Calculated properties

Crystal & System & Method & Remark & Transition-state interatomic distance of the B–Ge bond made in the reaction [Å] & Transition-state interatomic distance of the H–Si bond made in the reaction [Å] & R(B-H) in the transition-state geometry, bond broken [Å] & Lower bound on ν_imag at the transition state [cm^-1] \\
\hline
adsorbate-free Si0.5Ge0.5(001)-(2×1) with its in-plane lattice constrained to that of Si (−2.0%) & reaction BH3(g) → BH2* + H* (dissociative adsorption; BH2 goes to the Ge atom and H to the Si atom) at the two atoms of one dimer (bare Si and bare Ge), 2.36 nm² cell & r2SCAN+rVV10 & one random arrangement of the alloy & 2.01 & 1.52 & 1.93 & 331 \\